Calculated properties

| formula | space group | theory | compression modulus [GPa] |
|---|---|---|---|
| AsGaIn$_{2}$P$_{2}$ | No. 8 | PET-OMat-S (machine-learned potential) | 58 |
| BaO$_{6}$Se$_{2}$Sr | No. 148 | DFT (PBEsol) | 49 |